First-principles data

According to r2SCAN meta-GGA, Nb segregated to the Σ3(110) twist grain boundary of bcc Mo (1 solute atom per 0.84 nm²) (remark: not checked against measurements) has a solute energy at the most stable free-surface site on either side of the fracture, relative to substitutional solution in bulk Mo (negative = segregates) of -0.18 eV.